Q: What does a collision-limit estimate on ωB97M-V//PBE0-D3(BJ) give for the gas-phase reaction In(NMe2)2(OH) → In(NMe2)2 + OH (remark: not checked against measurements)?
A: The log10 of an upper bound on the high-pressure rate constant in s⁻¹ (200 °C) is -22.6, the log10 of an upper bound on the high-pressure rate constant in s⁻¹ (300 °C) is -15.6 and the log10 of an upper bound on the high-pressure rate constant in s⁻¹ (400 °C) is -10.7.

Q: What does a collision-limit estimate on ωB97M-V//PBE0-D3(BJ) give for the gas-phase reaction Si(hmds)(OMe)3 → Si(OMe)3 + hmds (hmds: bis(trimethylsilyl)amido) (remark: not checked against measurements)?
A: The log10 of an upper bound on the high-pressure rate constant in s⁻¹ (200 °C) is -35.2, the log10 of an upper bound on the high-pressure rate constant in s⁻¹ (300 °C) is -25.2 and the log10 of an upper bound on the high-pressure rate constant in s⁻¹ (400 °C) is -18.2.

Task: estimate the a collision-limit estimate on ωB97M-V//PBE0-D3(BJ) result for the gas-phase reaction AlMeCl2(thf) → AlMeCl2 + THF (thf: tetrahydrofuran) (remark: not checked against measurements).
Answer: log10 of an upper bound on the high-pressure rate constant in s⁻¹ (200 °C) 4.1, log10 of an upper bound on the high-pressure rate constant in s⁻¹ (300 °C) 6.6 and log10 of an upper bound on the high-pressure rate constant in s⁻¹ (400 °C) 8.4

Task: estimate the a collision-limit estimate on ωB97M(2)//PBE0-D3(BJ) result for the gas-phase reaction WCl5(NMe2) → WCl5 + NMe2 (remark: not checked against measurements; spin-orbit coupling is treated only roughly).
Answer: log10 of an upper bound on the high-pressure rate constant in s⁻¹ (200 °C) -5.2, log10 of an upper bound on the high-pressure rate constant in s⁻¹ (300 °C) -1.0 and log10 of an upper bound on the high-pressure rate constant in s⁻¹ (400 °C) 2.0

Task: estimate the a collision-limit estimate on r²SCAN-D4//PBE0-D3(BJ) result for the gas-phase reaction SiEt(NMe2)3 → Si(NMe2)3 + Et (remark: not checked against measurements).
Answer: log10 of an upper bound on the high-pressure rate constant in s⁻¹ (200 °C) -15.5, log10 of an upper bound on the high-pressure rate constant in s⁻¹ (300 °C) -9.2 and log10 of an upper bound on the high-pressure rate constant in s⁻¹ (400 °C) -4.8

Q: What does a collision-limit estimate on PBE0-D3(BJ) give for the gas-phase reaction AlCl2(OiPr) → AlCl(OiPr) + Cl (remark: not checked against measurements)?
A: The log10 of an upper bound on the high-pressure rate constant in s⁻¹ (200 °C) is -35.5, the log10 of an upper bound on the high-pressure rate constant in s⁻¹ (300 °C) is -26.3 and the log10 of an upper bound on the high-pressure rate constant in s⁻¹ (400 °C) is -19.9.

Q: What does a collision-limit estimate on ωB97M-V//PBE0-D3(BJ) give for the gas-phase reaction [CoBr2]2 → 2 CoBr2 (remark: not checked against measurements; spin-contaminated; a ground state's spin is unsure)?
A: The log10 of an upper bound on the high-pressure rate constant in s⁻¹ (200 °C) is 4.0, the log10 of an upper bound on the high-pressure rate constant in s⁻¹ (300 °C) is 6.4 and the log10 of an upper bound on the high-pressure rate constant in s⁻¹ (400 °C) is 8.1.

Task: estimate the a collision-limit estimate on CCSD(T)//PBE0-D3(BJ) result for the gas-phase reaction InH3(AsH3) → InH3 + AsH3 (remark: not checked against measurements).
Answer: log10 of an upper bound on the high-pressure rate constant in s⁻¹ (200 °C) 12.3 and log10 of an upper bound on the high-pressure rate constant in s⁻¹ (300 °C) 12.8

Q: What does a collision-limit estimate on PBE0-D3(BJ) give for the gas-phase reaction VCl3(NiPr2) → VCl3 + NiPr2 (remark: not checked against measurements)?
A: The log10 of an upper bound on the high-pressure rate constant in s⁻¹ (200 °C) is -8.6, the log10 of an upper bound on the high-pressure rate constant in s⁻¹ (300 °C) is -3.6 and the log10 of an upper bound on the high-pressure rate constant in s⁻¹ (400 °C) is -0.1.

Task: estimate the a collision-limit estimate on PBE0-D3(BJ) result for the gas-phase reaction AsH2(CF3) → AsH2 + CF3 (remark: not checked against measurements).
Answer: log10 of an upper bound on the high-pressure rate constant in s⁻¹ (200 °C) -9.7, log10 of an upper bound on the high-pressure rate constant in s⁻¹ (300 °C) -4.9 and log10 of an upper bound on the high-pressure rate constant in s⁻¹ (400 °C) -1.5

Task: estimate the a collision-limit estimate on ωB97M(2)//PBE0-D3(BJ) result for the gas-phase reaction Sn(iPr)Cl3 → SnCl3 + iPr (remark: not checked against measurements).
Answer: log10 of an upper bound on the high-pressure rate constant in s⁻¹ (200 °C) -10.2, log10 of an upper bound on the high-pressure rate constant in s⁻¹ (300 °C) -4.9 and log10 of an upper bound on the high-pressure rate constant in s⁻¹ (400 °C) -1.2

Q: What does a collision-limit estimate on PBE0-D3(BJ) give for the gas-phase reaction [GaMe2(SH)]2 → 2 GaMe2(SH) (remark: not checked against measurements)?
A: The log10 of an upper bound on the high-pressure rate constant in s⁻¹ (200 °C) is 6.5, the log10 of an upper bound on the high-pressure rate constant in s⁻¹ (300 °C) is 8.9 and the log10 of an upper bound on the high-pressure rate constant in s⁻¹ (400 °C) is 10.5.

Task: estimate the a collision-limit estimate on r²SCAN-D4//PBE0-D3(BJ) result for the gas-phase reaction BMe2(NCO) → BMe2 + NCO (remark: not checked against measurements).
Answer: log10 of an upper bound on the high-pressure rate constant in s⁻¹ (200 °C) -41.6, log10 of an upper bound on the high-pressure rate constant in s⁻¹ (300 °C) -31.0 and log10 of an upper bound on the high-pressure rate constant in s⁻¹ (400 °C) -23.6

Task: estimate the a collision-limit estimate on r²SCAN-D4//PBE0-D3(BJ) result for the gas-phase reaction MoO2Br2 → MoOBr2 + O (remark: not checked against measurements).
Answer: log10 of an upper bound on the high-pressure rate constant in s⁻¹ (200 °C) -50.4, log10 of an upper bound on the high-pressure rate constant in s⁻¹ (300 °C) -38.5 and log10 of an upper bound on the high-pressure rate constant in s⁻¹ (400 °C) -30.1

Q: What does a collision-limit estimate on ωB97M(2)//PBE0-D3(BJ) give for the gas-phase reaction CuCp(OH2) → CuCp + H2O (remark: not checked against measurements)?
A: The log10 of an upper bound on the high-pressure rate constant in s⁻¹ (200 °C) is 6.0, the log10 of an upper bound on the high-pressure rate constant in s⁻¹ (300 °C) is 7.8 and the log10 of an upper bound on the high-pressure rate constant in s⁻¹ (400 °C) is 9.0.

Task: estimate the a collision-limit estimate on ωB97M(2)//PBE0-D3(BJ) result for the gas-phase reaction HfI4 → HfI3 + I (remark: not checked against measurements).
Answer: log10 of an upper bound on the high-pressure rate constant in s⁻¹ (200 °C) -22.2, log10 of an upper bound on the high-pressure rate constant in s⁻¹ (300 °C) -15.3 and log10 of an upper bound on the high-pressure rate constant in s⁻¹ (400 °C) -10.4